Simulation summary

H2O adsorbate on Ru(10-15) predosed with 1.2 dmpd per square nanometre, 1.69 nm² cell, dmpd: 2,4-dimethylpentadienyl by rev-vdW-DF2 (remark: this method missed its lab check on clean surfaces; the clean surface's cell may differ in width) → change in adsorption energy from the clean surface (positive if weaker) 0.03 eV
CH2CH2OH adsorbed on Mo(110) precovered with 2.3 (Cp) per nm², 1.75 nm² cell by optB88-vdW//rev-vdW-DF2 (remark: the same calculation in rev-vdW-DF2 missed its lab check on clean surfaces; the clean surface was searched harder than the layer; the clean surface's cell may differ in width) → change in adsorption energy from the clean surface (positive if weaker) 0.32 eV
Rh(Me-amd)(CO)2 adsorbed on Rh(111) precovered with 7.6 CO per nm², 1.57 nm² cell, Me-amd: N,N'-dimethylacetamidinate by r2SCAN+rVV10//rev-vdW-DF2 (remark: the same calculation in rev-vdW-DF2 missed its lab check on clean surfaces; a ligand is bound by another atom than usual; the slab's lower magnetic state isn't used) → change in adsorption energy from the clean surface (positive if weaker) 0.70 eV
SiH3CH3 adsorbed on Ni/Si-terminated NiSi(111) precovered with 0.6 iPr-dad per nm², 1.54 nm² cell, iPr-dad: 1,4-diisopropyl-1,4-diazabutadiene by RPBE//rev-vdW-DF2 (remark: the same calculation in rev-vdW-DF2 missed its lab check on clean surfaces; an adsorbed state may be short-lived; the clean surface's cell may differ in width) → change in adsorption energy from the clean surface (positive if weaker) 0.02 eV